Within DD-PBE0 on HSE06 geometries, F on O's site next to F on O's site in α-quartz SiO2 (space group P3221) (charge -1, spin 1/2, about C1 symmetry, nucleus: F with 1 Si at 1.65 Å, part of the defect, 1.65 Å from the atom with the most spin) (remark: this charge is never the stable one) is found to have a ¹⁹F isotropic hyperfine interaction A_iso of 9.09 MHz, a ¹⁹F axial hyperfine parameter (A∥ − a_iso)/2 of 38.7 MHz and a spin density integrated over the atom's Voronoi cell of 0.032 electrons. A complex of a substitutional Au impurity and a F interstitial (Au_{Si}–Fᵢ) in diamond cubic silicon (space group Fd-3m) (charge -1, spin 1/2, about Cs symmetry, nucleus: F with 1 Si at 1.63 Å, part of the defect, 2.67 Å from the atom with the most spin) was studied in r2SCAN on HSE06 geometries (remark: sensitive to the k-mesh; rough, as it's sensitive to the k-mesh; in a test radical the isotropic part was over 25% off the all-electron value), where its ¹⁹F isotropic hyperfine interaction A_iso equals 64.6 MHz and its ¹⁹F axial hyperfine parameter (A∥ − a_iso)/2 equals 7.75 MHz. A complex of a F interstitial and a F interstitial (Fᵢ–Fᵢ) in 4H-silicon carbide (4H polytype, charge -1, spin 1/2, about Cs symmetry, nucleus: F with 1 Si at 1.70 Å, part of the defect, 2.21 Å from the atom with the most spin, mean of 2 alike) was studied in PBEsol on HSE06 geometries (remark: this charge is never the stable one; in a test radical the isotropic part was over 25% off the all-electron value), where its ¹⁹F isotropic hyperfine interaction A_iso equals 297 MHz and its ¹⁹F axial hyperfine parameter (A∥ − a_iso)/2 equals 74.9 MHz.